When a Si dangling bond (backed by three C) with added S near the interface of nitrided SiO2 on the polar faces of 4H-SiC (0.7 Å into 4H-SiC from interface 1, Si face (0001) of 4H-SiC against nitrided SiO2) is calculated with HISS (remark: one site in one model; the site was built around H, so may be tight; a lower structure may be missing; its depth differs with its charge; not checked against measurements), the energy released on binding a free S atom, with the defect in charge state 0 both before and after is 3.21 eV, the energy released on binding a free S atom, with the defect in charge state -1 both before and after is 4.50 eV, the S removal energy referenced to the free atom at EF = (Ec + Ev)/2 of 4H-SiC (positive if bound) is 3.21 eV and the E_bind(S) (isolated-atom reference, exothermic positive, EF = E_CBM of 4H-SiC) is 4.50 eV.